Computed values

We ran GGA-PBEsol on monoclinic In2Ga2P3Sb (Cm, #8) and found that its volume is 25 Å³ per atom. We ran MACE-MPA-0 (machine-learned potential) on Zn2SnGeO6 (R3) (-0.8% biaxial strain in the (0001) plane) and found that its volume is 11 Å³ per atom.